{"compound": "crystalline AlP (F-43m) containing 6.25 S_P impurities per hundred P sites (1.5×10²¹ cm⁻³)", "system": "periodic array of neutral dopants, at the undoped r2SCAN lattice, no spin-orbit coupling", "method": "LAK on r²SCAN geometries", "remark": "not checked against measurements", "εF − εc [eV]": 0.465}
{"compound": "MgZnO₂ in space group Pmc2₁ doped to 1.3×10²¹ cm⁻³ with Si on the Mg sublattice (6.25% of sites)", "system": "ordered alloy, periodic array of neutral dopants, at the undoped r2SCAN lattice, no spin-orbit coupling", "method": "TASK on r²SCAN geometries", "remark": "not checked against measurements", "penetration of the Fermi level into the conduction band of the impurity-free host with as many electrons in a uniform positive background [eV]": 1.512}
{"compound": "2H-CdSe (P6₃mc) doped with Ga at 6.25% of the Cd sites (1.1×10²¹ Ga per cm³)", "system": "periodic array of neutral dopants, at the undoped r2SCAN+rVV10 lattice, no spin-orbit coupling", "method": "r2SCAN meta-GGA", "remark": "not checked against measurements; the Fermi level is uncertain", "εF − εc [eV]": 1.388}
{"compound": "2H-CdSe (P6₃mc) doped with Cl at 6.25% of the Se sites (1.1×10²¹ Cl per cm³)", "system": "periodic array of neutral dopants, at the undoped r2SCAN+rVV10 lattice, no spin-orbit coupling", "method": "TASK on r²SCAN geometries", "remark": "not checked against measurements", "εF − εc [eV]": 1.278}
{"compound": "CdTe (F-43m) with Br on 6.25% of the Te sites (9.0×10²⁰ cm⁻³)", "system": "periodic array of neutral dopants, at the undoped r2SCAN+rVV10 lattice, no spin-orbit coupling", "method": "LAK on r²SCAN geometries", "remark": "not checked against measurements; the Fermi level is uncertain; the sampled k-points may miss some valleys", "εF − εc [eV]": 1.074}
{"compound": "Al-site-doped AlP (F-43m) with 3.8×10²⁰ Sn atoms per cm³ (1.56% of that sublattice)", "system": "periodic array of neutral dopants, at the undoped r2SCAN lattice, no spin-orbit coupling", "method": "r2SCAN meta-GGA", "remark": "not checked against measurements", "εF − εc [eV]": 0.225}
{"compound": "MgZnO₂ in space group Pmc2₁ doped to 1.3×10²¹ cm⁻³ with Ta on the Zn sublattice (6.25% of sites)", "system": "ordered alloy, periodic array of neutral dopants, at the undoped r2SCAN lattice, site symmetry m, no spin-orbit coupling", "method": "TASK on r²SCAN geometries", "remark": "not checked against measurements; another form is close in energy, and other methods may prefer it; dopant states pin the Fermi level, so the carrier count is an estimate", "penetration of the Fermi level into the rigid conduction band of the undoped host filled with as many electrons [eV]": 0.602, "D(EF) for rigid bands of the pure host at matched electron density [per eV per cm³]": 1.5e+21}
{"compound": "BP (F-43m) with S on 6.25% of the P sites (2.7×10²¹ cm⁻³)", "system": "periodic array of neutral dopants, at the undoped r2SCAN lattice, no spin-orbit coupling", "method": "TASK on r²SCAN geometries", "remark": "not checked against measurements", "εF − εc [eV]": 0.475}
{"compound": "MgZnO₂ in space group Pmc2₁ doped to 1.3×10²¹ cm⁻³ with Sb on the Mg sublattice (6.25% of sites)", "system": "ordered alloy, periodic array of neutral dopants, at the undoped r2SCAN lattice, site symmetry m, no spin-orbit coupling", "method": "LAK on r²SCAN geometries", "remark": "not checked against measurements; another form is close in energy, and other methods may prefer it; the Fermi level is uncertain", "εF − εc [eV]": 0.697}
{"compound": "chlorine-doped cubic-phase ZnS (F-43m) (Cl on 3.12% of S sites, 8.0×10²⁰ Cl atoms per cm³)", "system": "periodic array of neutral dopants, at the undoped r2SCAN lattice, no spin-orbit coupling", "method": "r2SCAN meta-GGA", "remark": "not checked against measurements; the sampled k-points may miss some valleys", "εF − εc [eV]": 0.989}
{"compound": "MgZnO₂ in space group Pmc2₁ doped to 2.6×10²¹ cm⁻³ with Ga on the Zn sublattice (12.5% of sites)", "system": "ordered alloy, periodic array of neutral dopants, at the undoped r2SCAN lattice, no spin-orbit coupling", "method": "r2SCAN meta-GGA", "remark": "not checked against measurements", "εF − εc [eV]": 1.555}
{"compound": "InN (space group P63mc) with 1.39% O occupancy of the N sites (4.5×10²⁰ O atoms per cm³)", "system": "periodic array of neutral dopants, at the undoped r2SCAN lattice, no spin-orbit coupling", "method": "LAK on r²SCAN geometries", "remark": "not checked against measurements", "penetration of the Fermi level into the rigid conduction band of the undoped host filled with as many electrons [eV]": 1.178, "D(EF) for rigid bands of the pure host at matched electron density [per eV per cm³]": 1e+21}